Computed values

Formula & Space group & Case & Theory & Remark & Result & measured \\
\hline
ScInGa2O6 & R3 & Zn_Ga defect (site 2 of 2), 12.5% Zn doping & PBE+U & - & net spin moment of the cell 0.998 μB; largest spin moment on one atom 0.103 μB & - \\
CdMnO2 & C2/m & Cd_Mn^{0} defect, 32-atom supercell & LDA & - & net spin moment of the cell 4.981 μB; largest spin moment on one atom 4.607 μB & - \\
Ta2WMo2 & Fmmm & (0 1 0) face, film 4.6 angstroms in thickness & LDA & - & work function 4.54 eV & - \\
Si & - & (1 1 1) face, H-passivated thin film, t = 15.7 Å & HSE06@PBE & - & ionization potential 5.06 eV & - \\
zinc-blende InP & F-43m & neutral P-on-In antisite, 32-atom cell & HSE06 & - & calculated widest gap near the Fermi level 0.806 eV; calculated gap between filled and empty levels 0.806 eV & undoped InP (F-43m): band gap 1.35 eV (300 K) \\
γ′-AlCo3 & - & - & LDA & doubtful: it includes the strain energy of another functional's geometry & energy of mixing from Al and Co in the Fm-3m structure -219.0 meV/atom & - \\
BaCu2As2 & I4/mmm & Sn substituting for As, 1 in 10 & r2SCAN & - & lattice constant a 4.253 Å; lattice constant c 11.66 Å; mean distance from the doped site to its 4 nearest neighbours 2.632 Å; change in volume per atom 1.431 % & - \\
Ba4Hf2ZrPbO12 & I4/mmm & - & PBE & doubtful: the cell and its end members may not have kept one structure & energy of mixing from Ba2HfPbO6 and Ba2HfZrO6 in the P4/mmm structure -7.673 meV/atom & - \\
CaGeSi & R3m & (11-20) face, film 7.8 angstroms in thickness & r2SCAN & - & surface energy 1.04 J/m2 & - \\
monoclinic GaAlO3 & C2/m & (0 0 1) face, film 16.7 angstroms in thickness & PBE & doubtful: it includes the strain energy of another functional's geometry & surface energy 1.33 J/m2 & - \\
FeNi2 & P2/m & - & PBEsol & - & shortest distance between two atoms 2.442 Å & - \\
BiSb3Te4Se2 & - & two-dimensional crystal & HSE06@PBE & - & calculated band gap 1.28 eV & - \\
GeSe & - & Sb_Se defect in a sheet, biaxial ε∥ = -1%, doping level 1 in 16 & HSE03 & - & calculated widest gap near the Fermi level 1.331 eV; calculated gap between filled and empty levels 0.883 eV; net spin moment of the cell 1 μB; largest spin moment on one atom 0.273 μB & - \\
HgPSe3 & C2/c & two-dimensional crystal, layer count 2 & HSE06@PBE & - & calculated band gap 2.04 eV & - \\
gamma-Y2Si2O7 & - & (0 1 0) face, film 16.2 angstroms in thickness & PBEsol & - & calculated band gap 4.24 eV & - \\
Zn5SSe4 & R3m & (11-20) face, film 4.0 angstroms in thickness & PBE & - & ionization potential 5.89 eV & - \\